Simulation summary

Compound, Symmetry, System, Functional, DOS near EF (about ±0.2 eV) [states/eV per atom]
monoclinic Zr8N3O2, C2/m, "(100) surface, film 15.6 angstroms in thickness", HSE06 hybrid DFT, 0.468
Nb3V5, Cmmm, -, HSE06 hybrid DFT, 1.044